Simulation summary

formula  system  method  remark  reacting Hf···Cl separation at the transition state [Å]  reacting Cl···Pt separation at the transition state [Å]
bare Pt(111)  reaction HfCl4 → HfCl3* + Cl* at a full inhibitor layer of pyridine (bound by pyridine → C5H4N* + ½ H2; 4.2 per nm²), 1.67 nm² cell  r2SCAN+rVV10  the inhibitors move aside, over an unknown barrier  3.20  2.48